DFT results

WC predicts that Li3CuCl4 [R3m] (remark: without LO-TO splitting) has a highest Γ-point phonon frequency of 438 cm⁻¹.
GGA-PBEsol predicts that La$_{2}$PdAs$_{2}$ [#194] has a volume of 24.5 Å3/atom.
PET-OMat-S (machine-learned potential) gives Na$_{2}$Ta$_{2}$Se$_{3}$S [#156] a volume of 20.0 Å3/atom.
GGA-PBEsol predicts that In$_{3}$AlAs$_{2}$Sb$_{2}$ [#156] has a volume of 29.9 Å3/atom.
MACE-MPA-0 (machine-learned potential) predicts that PdAgCuO$_{4}$ [#74] has a volume of 12.4 Å3/atom.
optB88-vdW gives Tl$_{2}$SnSeTe [#11] (remark: doubtful: it includes the strain energy of another functional's geometry) an enthalpy of formation of -0.35 eV/atom.
LDA gives V2MoGe2 [P4/mbm] (-1% biaxial strain in the (110) plane) an average DOS within approximately ±0.2 eV of the Fermi level of 0.929 states/eV per atom.
GGA-PBEsol gives V$_{5}$IrSi$_{2}$ [#115] a min. optical phonon freq. at Γ (imag. as negative) of 160.8 cm⁻¹.